Calculated properties

ZnBe3Te4 (space group I-42m) was studied in the study of doping limits (r2SCAN, against HSE06's band edges), where its p-type pinning level E_pin − E_VBM equals -0.81 eV, its n-type Fermi-level limit below EC equals 0.83 eV and its max(n-type doping limit below CBM, p-type doping limit above VBM) equals 0.83 eV.
Within the study of doping limits (r2SCAN, against HSE06's band edges), AgCuHgGeTe4 (space group #82) is found to have a p-type pinning level E_pin − E_VBM of -0.01 eV and an n-type Fermi-level limit below EC of 0.106 eV.
Within the study of doping limits (r2SCAN+rVV10, against HSE06's band edges), ordered CdTe0.2S0.8 (space group #82) is found to have a p-type pinning level E_pin − E_VBM of 0.07 eV and an n-type Fermi-level limit below EC of -0.72 eV.
MgZnS2 (space group I-42d) was studied in the study of doping limits (r2SCAN+rVV10, against HSE06's band edges), where its p-type pinning level E_pin − E_VBM equals 0.10 eV, its n-type Fermi-level limit below EC equals 0.26 eV and its max(n-type doping limit below CBM, p-type doping limit above VBM) equals 0.26 eV.
Within the study of doping limits (r2SCAN, against HSE06's band edges), InSbO4 (space group #13) is found to have a p-type pinning level E_pin − E_VBM of 1.95 eV and an n-type Fermi-level limit below EC of -1.25 eV.
CaGaO(BO3) (space group Ccc2) was studied in the study of doping limits (r2SCAN, against HSE06's band edges), where its p-type pinning level E_pin − E_VBM equals 1.25 eV.
Within the study of doping limits (r2SCAN, against HSE06's band edges), BaGe7N10 (space group Pc) is found to have a p-type pinning level E_pin − E_VBM of 0.98 eV.
Within the study of doping limits (r2SCAN, against HSE06's band edges), GaGeSbO6 (space group #102) is found to have a p-type pinning level E_pin − E_VBM of 1.93 eV and an n-type Fermi-level limit below EC of 0.14 eV.
Within the study of doping limits (r2SCAN+rVV10, against HSE06's band edges), BaHgSnS4 (space group #40) is found to have a p-type pinning level E_pin − E_VBM of 0.94 eV.
Na3Ca2SbS6 (space group C2/m) was studied in the study of doping limits (r2SCAN, against HSE06's band edges), where its p-type pinning level E_pin − E_VBM equals 0.93 eV and its n-type Fermi-level limit below EC equals 0.102 eV.
Within the study of doping limits (r2SCAN, against HSE06's band edges), Cd2ZnO3 (space group #36) is found to have a p-type pinning level E_pin − E_VBM of 0.30 eV and an n-type Fermi-level limit below EC of -2.15 eV.
Within the study of doping limits (r2SCAN+rVV10, against HSE06's band edges), AlSe (space group #194) is found to have a p-type pinning level E_pin − E_VBM of -0.27 eV and an n-type Fermi-level limit below EC of -0.92 eV.
Within the study of doping limits (r2SCAN, against HSE06's band edges), K4CaF6 (space group R-3c) is found to have a p-type pinning level E_pin − E_VBM of 0.91 eV and an n-type Fermi-level limit below EC of 0.82 eV.
Within the study of doping limits (r2SCAN+rVV10, against HSE06's band edges), chalcopyrite ZnSnAs2 (space group I-42d) is found to have a p-type pinning level E_pin − E_VBM of -0.28 eV and an n-type Fermi-level limit below EC of -0.28 eV.
La3AlO6 (space group Cmc21) was studied in the study of doping limits (r2SCAN, against HSE06's band edges), where its p-type pinning level E_pin − E_VBM equals 1.11 eV.
Within the study of doping limits (r2SCAN, against HSE06's band edges), SbB3O6 (space group #5) is found to have a p-type pinning level E_pin − E_VBM of 0.66 eV.